Simulation summary

* cubic InAl3As4 (P-43m, cubic), Si incorporated on the As sublattice (Si_As), an ordered alloy: HSE06 Si–Al nearest-neighbour bond length for charge 0 2.44 Å, displacement of Si from the lattice site in charge state 0 0.09 Å